Computed values

Q: What does r2SCAN with HSE06 band edges give for a Cr interstitial in w-AlN (remark: a lower state may be missing; less sure for a partly filled d or f shell; an unsure finite-size correction; the host's gap may be too narrow)?
A: The triple donor level (+2/+3) above Ev is 2.00 eV, the triple donor level (+2/+3) below Ec is 3.60 eV, the double donor level (+1/+2) above Ev is 2.89 eV and the double donor level (+1/+2) below Ec is 2.70 eV.

Task: estimate the RPBE//r2SCAN+rVV10 result for the reaction Al(NMe2)2* + F* → Al vacancy + AlF(NMe2)2(g) at a top Al atom (originally bonded to 3 O and 3 F) on fluorinated (0001)-oriented alpha-phase Al2O3, fluorine areal density 15.3×10¹⁴ cm⁻² (surface area of 1.37 nm² per cell) (remark: not checked against measurements; a state may be metastable).
Answer: energy cost of releasing the etch product from the surface into the gas phase -0.18 eV

Task: estimate the RPBE//rev-vdW-DF2 result for the deposition of MoSi2(s) from MoCl5(g) and 13/2 SiH2Cl2(g), releasing 9/2 SiCl4(g) and 13/2 H2(g) (remark: this method missed its lab check, putting depositions too far uphill).
Answer: reaction energy from total electronic energies -4.03 eV, Gibbs reaction energy at 200 °C, all gases at 1 bar each -5.20 eV, Gibbs reaction energy at 300 °C, all gases at 1 bar each -5.39 eV and Gibbs reaction energy at 400 °C, all gases at 1 bar each -5.59 eV

Task: estimate the PBEsol ΔSCF on r2SCAN+rVV10 geometries result for a surface Ga atom (bonded to 4 O, and to O of the adsorbate; 1.6 Å below the adsorbate-free surface's top heavy atom) beside reacted H2O (split into OH (on Ga and In) and H (on O)) on pristine surface of amorphous InGaZnO4 (adsorption density 0.86 nm⁻²) (remark: its lab check passed, but had no case like this; one small patch, and a learned potential made the glass; its calibration, in a metal, may not carry over; other products may be lower).
Answer: gallium 2p3/2 ionisation energy referred to the adsorbate-free surface's vacuum level after calibration against a single measured line 1123.74 eV

Task: estimate the ωB97M-V//ωB97X-D3(BJ) result for gaseous SCl (name: sulfur monochloride).
Answer: adiabatic ionization potential 9.58 eV and electron affinity (adiabatic) 2.48 eV

Task: estimate the PBEsol ΔSCF on r2SCAN+rVV10 geometries result for a C atom (bonded to 3 H and O) of intact adsorbed MeOH on Ru(0001) slab with an ordered (2×2) overlayer of O adatoms in threefold hcp positions (¼ monolayer) (adsorption density 0.99 nm⁻²) (remark: not checked against measurements).
Answer: core-level C 1s binding-energy shift (relative to C bonded to 3 H and O in gaseous MeOH, after adding the adsorbate-free surface's work function) -1.02 eV

Q: What does ωB97X-D3(BJ) give for gaseous AlCpCl⁺ (singlet, cation of: chloro(cyclopentadienyl)aluminium)?
A: The centre-to-ligand Al–C distance is 2.106 Å, the d(Al–Cl) is 2.023 Å and the ∠Cl–Al–Cp is 180 degrees.

Q: What does HISS give for one F atom replacing one O atom in amorphous In-Ga-Zn oxide (In:Ga:Zn atomic ratio 2:3:1) (site: O, original coordination: 2 Ga (1.84, 1.85 Å) + 1 In (2.16 Å), Fermi level: CBM, reference states: ½F2 and ½O2) (remark: a learned potential made the glass; not checked against measurements; one site in one model)?
A: The formation energy in charge state +1 is 0.28 eV.

Task: estimate the HSE06 result for the F_O defect in a-In-Ga-O (In/Ga = 1/5) (mean over 8 sites with 3 Ga around the replaced O) (remark: a learned potential made the glass; not checked against measurements; some of its traps are shallow in r2SCAN, and may ionise in a larger cell).
Answer: transition level (-1/+1) below Ec -0.38 eV

Task: estimate the RPBE//rev-vdW-DF2 result for the reaction TaCl5(g) + 9/2 SiH3N(CH3)2(g) → TaSi2(s) + 9/2 CH3NCH2(g) + 5/2 SiCl2(g) + 9 H2(g) (remark: this method missed its lab check, putting depositions too far uphill).
Answer: reaction energy from total electronic energies 7.53 eV, Gibbs reaction energy at 200 °C, all gases at 1 bar each -0.06 eV, Gibbs reaction energy at 300 °C, all gases at 1 bar each -1.40 eV and Gibbs reaction energy at 400 °C, all gases at 1 bar each -2.75 eV

Q: What does r2SCAN+rVV10 give for the etch step (*Ge)(*GeH)(*Si)SiH + H(g) → (*Ge)(*GeH)SiH2 + *Si• (H• breaking the Si-Si back bond) on H-terminated Si0.5Ge0.5(100)-(2×1) with one H per dimer atom (at a site with one Si that starts bonded to H at 1.49, Si at 2.36, Ge at 2.40 and Ge at 2.45 Å, whose 2.36 Å bond breaks, 1.22 nm² cell) (remark: one random arrangement of the alloy)?
A: The out-of-plane dipole change per cell with the reaction products still adsorbed (relative to the surface before reaction, positive outwards) is -0.03 e Å.

Task: estimate the transition-state theory on ωB97M-V//r2SCAN+rVV10 result for dimethylbis(methylcyclopentadienyl)hafnium adsorbed on a full inhibitor layer of acetic acid (bound by AcOH + NH2* → C2H3O2* + NH3; 4.3 per nm²), less one molecule per cell, on NH2/NH-terminated amorphous Si3N4 (4.3 NH2/nm², 4.3 NH/nm²) (10 Pa gas pressure, 1.16 nm² cell) (remark: not checked against measurements; crowded by its periodic images; one patch of a glass that a learned potential made; the slab has a lower form; with estimated vibrations).
Answer: log10 of the equilibrium site occupancy (fraction of sites) by the intact molecule at 250 °C, neglecting reactions -4.5

Task: estimate the HSE06 (relaxed in HSE06) result for one F atom replacing one O atom in amorphous In-Ga-Zn oxide (In:Ga:Zn atomic ratio 4:1:1) (site-averaged value) (remark: a learned potential made the glass; not checked against measurements; some sites trap no further electrons; some of its traps are shallow in r2SCAN, and may ionise in a larger cell).
Answer: transition level (-1/+1) below Ec -1.16 eV

Task: estimate the rev-vdW-DF2 result for cyclo[CH2CH2CH2CH2CH2CH2]* → cyclo[CH2CH2CH2CH2CH2CH]* + H* on Cu(111) (remark: not checked against measurements).
Answer: reaction energy with each species adsorbed separately 0.96 eV

Q: What does LAK on r2SCAN geometries give for an O atom (bonded to 1 Ga and 3 Zn; 2.86 Å from the defect) at an O vacancy (charge +2; the missing O was bonded to 1 In, 1 Ga and 1 Zn; nearest metals Zn at 2.1 Å, Ga at 2.7 Å, In at 2.9 Å, Zn at 3.4 Å and Ga at 3.5 Å) in In-Ga-Zn oxide (amorphous, 1:2:1 metal atomic ratio) (remark: such values missed their lab check; a learned potential made the glass; includes a lasting rearrangement of the glass; the sign means little, as η is near 1)?
A: The ¹⁷O NMR quadrupolar coupling parameter C_Q is -0.82 MHz.

Q: What does HSE06 give for Mg on In's site next to a vacancy of In in bixbyite In2O3 in Ia-3 (charge 0, spin 1, on the In site with 6 O at a mean 2.18 Å and the In site with 6 O at a mean 2.19 Å, about C1 symmetry, nucleus: O with 1 O at 1.21 Å, 1.21 Å from the atom with the most spin)?
A: The a_iso(¹⁷O) is -41.2 MHz, the A_dip(¹⁷O) (A∥ = A_iso + 2A_dip) is 44.6 MHz, the ¹⁷O NQCC is -9.06 MHz, the quadrupolar asymmetry parameter ηQ is 0.13, the net spin within the atom's Voronoi cell is 0.948 electrons and the integrated s spin density inside the atomic PAW sphere is 0.015 electrons.

Task: estimate the ωB97M-V/SMD//B3LYP-D4 result for the fifth intermediate in the aqueous cleavage of the Si-N bond of Si(NH2)2(OH)-NHSiH3 (a cluster model of silicon nitride) by water (helped by H3PO4) (3 further explicit waters, etchant at 1 mol/L, associative path; at this point: adduct).
Answer: Wiberg bond order (WBO) of the silicon–nitrogen bond to the leaving group 0.80, q_IAO(central Si) 1.79 e and IAO partial charge of the leaving nitrogen atom -1.18 e

Q: What does HSE06 give for B on C's site in 3C-SiC in F-43m (3C polytype, charge 0, spin 1/2, about C1 symmetry, nucleus: C with 4 Si at 1.89 to 1.91 Å, 3.04 Å from the atom with the most spin)?
A: The carbon-13 contact hyperfine coupling is 14.0 MHz, the axial component b of the carbon-13 hyperfine tensor (A∥ = a + 2b) is 6.89 MHz, the net spin within the atom's Voronoi cell is 0.064 electrons, the integrated s spin density inside the atomic PAW sphere is 0.003 electrons and the spin-up minus spin-down p occupation in the atom's PAW sphere is 0.037 electrons.

Q: What does PBE0-D3(BJ)//ωB97X-D3(BJ) give for e + TaCl3(NH2) → NH2 + TaCl3+ + 2e (dissociative ionization, gas phase) (remark: not checked against measurements)?
A: The 0 K thermochemical threshold energy is 11.60 eV.

Task: estimate the r2SCAN result for the Σ9 (221)[1-10] symmetric tilt grain boundary in diamond-cubic C (remark: not checked against measurements).
Answer: work of separation per unit area 7.58 J m⁻²

Q: What does HSE06 on r2SCAN+rVV10 geometries give for layered hexagonal phase of GaN with a boron cation fraction of 25%, constrained to stay flat (stress-free, Ga36B12N48 SQS supercell, one configuration) (remark: this method missed its lab check)?
A: The computed band gap (counting any defect levels) is 3.39 eV.

Task: estimate the TASK result for an O vacancy near the interface of SiO2 on Si(111) (5.1 Å into the amorphous SiO2 from interface 2, at a site bonded to 2 Si) (remark: one site in one model; shallow levels aren't counted).
Answer: thermodynamically stable charge state across the entire band gap of Si 0.00 e

Task: estimate the r2SCAN on r2SCAN+rVV10 geometries result for an O atom (bonded to 2 H, and to Si of the surface) of intact adsorbed H2O on clean (100) surface of silicon with p(2×2) ordering of buckled dimers (adsorption density 0.85 nm⁻²).
Answer: net Bader charge of the oxygen atom in the ground state -1.40 e, net Bader charge of the core-ionized oxygen atom, core-hole charge included -0.96 e and screening electrons gained by the adsorbate with the core hole (Bader count, which overstates charge transfer) 0.40

Task: estimate the r2SCAN result for Pca2₁ HfO2 with Al on 6.25% and Nb on 6.25% of the cation sites (single-domain (001) epitaxial film at 0% in-plane biaxial strain, single Hf28Al2Nb2O64 SQS, 1 ∥ long axis, 3 ∥ polarization defined relative to the fluorite phase) (remark: not checked against measurements).
Answer: elastic modulus C11 303 GPa, elastic modulus C22 397 GPa, elastic modulus C33 402 GPa, elastic modulus C23 130 GPa, elastic modulus C13 84 GPa and elastic modulus C12 112 GPa